First-principles data

| compound | system | method | remark | IIR per cell (E ⊥ surface) [km/mol] |
|---|---|---|---|---|
| Ge(100)-(2×1), with one H on each dimer atom | band of the rock of CH2 bonded to C and N (mixed with the rock of CH3 bonded to C; the lower in wavenumber of 2 such; 2 modes per cell) at the reacting site after the step Ge-H* + Hf(NEtMe)4 → Ge-Hf(NEtMe)3* + HNEtMe, 1.3 nm² cell | r2SCAN+rVV10 | not checked against measurements; the product may have lower forms | 0.5 |
| (110)-oriented silicon with hydrogen surface termination outside the reaction site | band of the rock of GeH3 bonded to Ge (2 modes per cell) at the reacting site after the step Ge2H6(g) → GeH3* + GeH3* (at two bonded surface atoms (bare Si and bare Ge)), 1.3 nm² supercell | rev-vdW-DF2 | not checked against measurements; the product may have lower forms | 0.8 |